With HSE06, we obtain for LaScO3 (space group No. 161) (remark: doubtful: the cell and its end members may not have kept one structure) a La2O3–Sc2O3 mixing energy (R-3c endmembers as reference) of -66.08 meV/atom.